Ca2CrO3I (space group P4/nmm) (on the lattice of Ca2CrO3Br) was studied in HSE06+D3(BJ), where its largest spin moment on one atom equals 2.473 μB. Within optB86b-vdW, orthorhombic Al₂Pu (space group Cmmm) is found to have a largest spin moment on one atom of 4.763 μB. Within GGA-PBE, tetragonal B₂BeCo₅Mg₂ (space group P4/mbm) is found to have a largest spin moment on one atom of 0.000 μB. Within GGA-PBEsol, tetragonal Cl₆Cs₂KTb (space group P4/mmm) (P4/mmm configuration, 67% heteroatomic pairs) is found to have a largest spin moment on one atom of 5.844 μB.